Calculated properties

We ran GGA-PBEsol on HfSnSiGeO8 (Cmm2) and found that its conduction-band effective mass is 0.33 m0. We ran GGA-PBEsol on the (10-10) facet of trigonal InGa5As6 (P31m) (18.2-Å-thick slab) and found that its IP is 4.9 eV. When the (10-10) facet of trigonal NbTiN2 (P-3m1) (7.6-Å-thick slab) is calculated with r²SCAN, the calculated energy gap is 0.0 eV. We ran r²SCAN on a neutral Ga-site vacancy (site 3 of 7) in triclinic InGa7As8 (P1) (32 atoms per supercell) (remark: doubtful) and found that its net spin magnetic moment per cell is 0.333 μB and its largest local magnetic moment (spin contribution) is 0.082 μB. We ran PBE+D3(BJ) on a sheet of W2Mo2Se7Te (Pm) (2 layers) and found that its calculated energy gap is 1.1 eV. When the (001) facet of wolframite InTaO4 (P2/c) (10.4-Å-thick slab) is calculated with DFT-LDA, the IP is 7.1 eV. When a free-standing 2D crystal of orthorhombic As (Cmce) (5 ML) is calculated with r2SCAN+D4, the CBM depth below vacuum is 4.2 eV. We ran DFT-LDA on the (010) facet of orthorhombic Ta2AsP (Imm2) (6.8-Å-thick slab) and found that its work function is 5.0 eV.